Formula  Symmetry  System  Theory  Remark  Result
bixbyite Sc₂O₃  -  (Va_O–Mg_Sc) defect complex  HSE06 hybrid DFT  -  total spin moment for q = +1 0 μ_B; total spin moment for q = 0 1 μ_B; total spin moment for q = -1 0 μ_B
orthorhombic BaGaF₅  P2₁2₁2₁, #19  Si_Ga, in the growth that favours it most  r2SCAN with HSE06 band edges  further charges may be stable  defect formation energy E^f for a mid-gap Fermi level -0.82 eV
triclinic Bi₄O₇  P-1, #2  (1 1 0) facet, top layer Bi, then O, from the bulk band edges  r2SCAN meta-GGA  -  ionization potential 4.94 eV
Ca2MnAlO5  Ima2  (100) surface, ending in half a plane of O over Ca  r2SCAN meta-GGA  -  work function 3.95 eV
triclinic Hf₂ON₂  P1, #1  Hfᵢ  HSE06 hybrid DFT  further charges may be stable  E(4+/3+) - E_VBM 1.73 eV; E_CBM - E(4+/3+) 1.43 eV; E(3+/2+) - E_VBM 1.98 eV; E_CBM - E(3+/2+) 1.17 eV; E(2+/+) - E_VBM 2.66 eV; E_CBM - E(2+/+) 0.50 eV
orthorhombic Si₂(CN₂)N₂  Aea2, #41  Va_N, site 8b at 0.03 0.09 0.06  HSE06 hybrid DFT  further charges may be stable  free-to-bound emission linewidth at room temperature (hole capture in charge state 0) 0.84 eV
hexagonal SrBe₃O₄  P-62c, #190  Ga_Be, site 4f at 1/3 2/3 0.57  HSE06 hybrid DFT  -  E(+/-) - E_VBM 4.45 eV; E_CBM - E(+/-) 1.27 eV
monoclinic Sr₆Y₂Al₄O₁₅  C2, #5  Al_Y  r2SCAN with HSE06 band edges  further charges may be stable  E(0/2-) - E_VBM 5.38 eV; E_CBM - E(0/2-) 0.34 eV